Task: estimate the r2SCAN result for LaPtIn3 [I4mm].
Answer: average net Bader charge per La atom 1.59 e, average net Bader charge per Pt atom -1.50 e and average net Bader charge per In atom -0.03 e

Q: What does r2SCAN give for LiNaKPS4 [I-4]?
A: The energy separation ΔE to the next valence band is 0.00 eV.

Q: What does r2SCAN give for VHf3C2As2 [P3m1]?
A: The average net Bader charge per Hf atom is 1.84 e, the average net Bader charge per V atom is 1.34 e, the average net Bader charge per C atom is -2.10 e and the average net Bader charge per As atom is -1.33 e.

Q: What does r2SCAN+U+rVV10 give for CrRbCl3 [C2/c]?
A: The volume per atom is 26 Å³/atom.

Task: estimate the r2SCAN result for Ga9Co4Zr11 [Cmmm].
Answer: electric field gradient Vzz at Co 6.11 ×10²¹ V/m², cobalt electric field gradient (EFG) asymmetry parameter 0.20, Co quadrupolar coupling constant CQ (absolute value) 62.1 MHz and highest-frequency Co NQR line 13.3 MHz

Task: estimate the r2SCAN+U+rVV10 result for VScO2Cl2 [Pmm2].
Answer: mh* (∥ a) 2.5 m0 and mh* (∥ b) 7.9 m0

Q: What does r2SCAN give for CuSrAs2O7 [P21/c]?
A: The hole eff. mass (3° from a) is 3.5 m0 and the m* of holes at 3° from the normal to (001) is 29 m0.

Q: What does r2SCAN give for Zn2Rh4FeHf [P4/mmm]?
A: The volume per atom is 14 Å³/atom.

Q: What does r2SCAN give for Au4AgCa5 [P4/mmm]?
A: The bare Drude plasma energy is 6.39 eV, the lowest volume plasmon energy Ep is 10.68 eV, the localised surface plasmon Q factor (−ε1/ε2) for 633 nm light is 0.74, the percentage of solar radiation absorbed by an opaque slab is 30 %, the visible light transmission (VLT) through a 10 nm film is 51 % and the spectral width of the hyperbolic regime is 0.00 eV.

Q: What does r2SCAN give for Mo3WZr2 [R-3m]?
A: The bulk modulus B is 203 GPa.

Q: What does r2SCAN give for AuV2TiN [P4/mmm]?
A: The electric field gradient Vzz at Ti is -7.06 ×10²¹ V/m², the titanium electric field gradient (EFG) asymmetry parameter is 0.11, the Ti quadrupolar coupling constant CQ (absolute value) is 42.2 MHz, the highest-frequency Ti NQR line is 9.02 MHz, the electric field gradient Vzz at V is -6.10 ×10²¹ V/m² and the vanadium electric field gradient (EFG) asymmetry parameter is 0.27.

Q: What does r2SCAN give for Mg6La2Ge3 [P-62m]?
A: The ε″ (interband, 0.5 eV) is 8.5, the ε″ (interband, 0.75 eV) is 20, the ε″ (interband, 1 eV) is 24, the ε″ (interband, 1.25 eV) is 29, the ε″ (interband, 1.5 eV) is 25 and the ε″ (interband, 2 eV) is 35.